[r2SCAN on r2SCAN+rVV10 geometries] amorphous Al2O3 surface at a coverage of 7.2 OH per nm², N atom (in a molecule with no bond to the surface; bonded to H and 2 C; donating an H bond to O) of intact adsorbed pyrrole, surface concentration Γ = 0.90 nm⁻² (remark: one small patch, and a learned potential made the glass; the surface is metastable, as it has a lower form; a bond of the surface opens): Q_Bader of N (ground state) = -1.40 e, final-state Bader charge of N, including the core-hole charge = -1.28 e, adsorbate's uptake of Bader electrons in response to core ionisation (overstates the charge transfer) = 0.10
[r2SCAN on r2SCAN+rVV10 geometries] β-Si3N4 (0001) facet functionalized with NH2 at 6.0/nm² and NH at 6.0/nm², surface N atom (bonded to 2 H and Si, and to S of the adsorbate; donating an H bond to N; level with the adsorbate-free surface's top heavy atom) beside adsorbed atomic S, surface concentration Γ = 0.67 nm⁻² (remark: at best metastable, as a reacted form is lower): Q_Bader of N (ground state) = -1.46 e, final-state Bader charge of N, including the core-hole charge = -1.40 e
[r2SCAN on r2SCAN+rVV10 geometries] chlorine-passivated Si(100)-2×1 surface with a single Cl on every dimer atom, N atom (bonded to 2 H and C, and to Si of the surface; donating an H bond to Cl) of intact adsorbed BuNH2, surface concentration Γ = 0.85 nm⁻²: Q_Bader of N (ground state) = -1.44 e, final-state Bader charge of N, including the core-hole charge = -1.40 e, adsorbate's uptake of Bader electrons in response to core ionisation (overstates the charge transfer) = 0.22
[DFT-r2SCAN] monoclinic HfO2(001) between TiN(111) electrodes, N atom (bonded to 6 Ti at 2.05 to 2.13 Å; 1.1 Å into the electrode from the electrode's outer plane) in a stack (remark: one small model of the interface): topological (Bader) charge of N in the ground state = -1.88 e